{"formula": "Fm-3m NaBr(100) on R-3m NaN3(01-12)", "xc": "r²SCAN+rVV10", "interface separation energy [J m-2]": 0.242, "shortest interfacial contact distance [Å]": 2.60, "interfacial dipole energy [eV]": 0.584}
{"formula": "F-43m CuI(110) deposited on Fd-3m C(110)", "xc": "r²SCAN+rVV10", "shortest interfacial contact distance [Å]": 2.08}
{"formula": "In0.375Al0.4375Ga0.1875As/In0.625Al0.375P0.5Sb0.5 interface grown on InP(110)", "xc": "HSE06 + spin-orbit coupling", "conduction band lineup (In0.625Al0.375P0.5Sb0.5 measured from In0.375Al0.4375Ga0.1875As) [eV]": 0.369, "valence band lineup (In0.375Al0.4375Ga0.1875As measured from In0.625Al0.375P0.5Sb0.5) [eV]": -0.442, "computed band gap of In0.375Al0.4375Ga0.1875As [eV]": 1.24, "computed band gap of In0.625Al0.375P0.5Sb0.5 [eV]": 1.17}
{"formula": "MgS/Zn0.5625Cd0.4375S interface grown on ZnSe(001)", "xc": "HSE06 + spin-orbit coupling", "conduction band lineup (Zn0.5625Cd0.4375S measured from MgS) [eV]": -0.946, "valence band lineup (MgS measured from Zn0.5625Cd0.4375S) [eV]": -0.992, "computed band gap of MgS [eV]": 4.54, "computed band gap of Zn0.5625Cd0.4375S [eV]": 2.60}